Computed values

Crystal  Symmetry  Method  Remark  Result
CuVO(SeO$_3$)$_2$  P2$_1$/c  HSE06 hybrid DFT  -  maximum absolute site-projected moment within Cu spheres 0.76 Bohr magnetons; maximum absolute site-projected moment within V spheres 0.71 Bohr magnetons; maximum absolute site-projected moment within O spheres 0.11 Bohr magnetons
Ni$_2$PtTe$_6$  C2/m  r²SCAN+rVV10  -  V/N 23.4 Å3/atom
SrLaRh$_2$In$_4$  Amm2  r2SCAN meta-GGA  -  Fermi-level DOS projected onto Sr 4d orbitals (per eV per Sr atom) 0.28; Fermi-level DOS projected onto La 5d orbitals (per eV per La atom) 0.51; Fermi-level DOS projected onto La 4f orbitals (per eV per La atom) 0.064; Fermi-level DOS projected onto Rh 4d orbitals (per eV per Rh atom) 0.38; Fermi-level DOS projected onto In 5s orbitals (per eV per In atom) 0.056; Fermi-level DOS projected onto In 5p orbitals (per eV per In atom) 0.32
V$_2$ZnAl  P4/mmm  r2SCAN meta-GGA  With all its spins parallel, the crystal lies 133 meV per spin above this order in r2SCAN, which is far less than in the model. So its spins don't follow the model, and none of these values can be relied on  site-averaged V spin moment (incl. induced contributions) 1.71 Bohr magnetons
Bi$_2$SeS$_2$  Immm  r²SCAN+rVV10 shifted to the HSE06 gap  -  calculated offset of the absorption onset above the band gap 0.13 eV; absorption threshold for vertical transitions at α = 10 μm⁻¹ 1.82 eV; optical absorption coefficient for vertical transitions at a wavelength of 589 nm 17 per μm; η$_{max}$ of an ideal 0.5 μm thick solar cell (direct transitions only) 29.4 %
Sc$_4$Ni$_2$PdZn  R-3m  r2SCAN meta-GGA  -  Fermi-level DOS projected onto Sc 3d orbitals (per eV per Sc atom) 0.69; Fermi-level DOS projected onto Ni 3d orbitals (per eV per Ni atom) 0.60; Fermi-level DOS projected onto Pd 4d orbitals (per eV per Pd atom) 0.24; Fermi-level DOS projected onto Zn 3d orbitals (per eV per Zn atom) 0.013
LaHfNi2  P4/mmm  r2SCAN meta-GGA  -  Re(ε) at 633 nm -0.55; imaginary part of the dielectric function at 633 nm 17
AgCu$_2$SbSe$_4$  I-42m  r2SCAN meta-GGA  -  reflection dip wavelength λ$_{dip}$ 400 nm; minimum reflectance of the dip 30 %